Simulation summary

At the r²SCAN ΔSCF on r²SCAN+rVV10 geometries level, a surface Hf atom (bonded to 4 O and 2 F, and to Br of the adsorbate; 1.1 Å below the adsorbate-free surface's top heavy atom) beside intact adsorbed HBr on (001) facet of monoclinic-phase HfO₂, fluorinated to 7.6 bridging F per nm² (coverage 0.95 per nm²) (remark: its lab check passed, but had no case like this; one of several forms of this termination; the surface is metastable, as it has a lower form; its calibration, in a metal, may not carry over; at best metastable, as a reacted form is lower; less sure for a transition metal in a compound) shows a Hf 4f7/2 core ionization energy (relative to the vacuum level of the surface with no adsorbate, calibrated using one experimental peak) of 22.76 eV. At the r²SCAN ΔSCF on r²SCAN+rVV10 geometries level, a Hf atom (in C7H12HfNO; bonded to N, O and 5 C, and to 2 O of the surface) of the adsorbed product of the step O-Hf(C5H5)(NMe2)2* + H2O → O-Hf(C5H5)(NMe2)(OH)* + HNMe2 (earlier: HfCp(NMe2)3 binds at O-H and loses NMe2 as HNMe2) on a-Ta₂O₅ with OH coverage of 4.7 nm⁻² (coverage 0.79 per nm²) (remark: its lab check passed, but had no case like this; one small patch, and a learned potential made the glass; the surface is metastable, as it has a lower form; its calibration, in a metal, may not carry over; the product may have lower forms; less sure for a transition metal in a compound) shows a Hf 4f7/2 core ionization energy (relative to the vacuum level of the surface with no adsorbate, calibrated using one experimental peak) of 21.10 eV.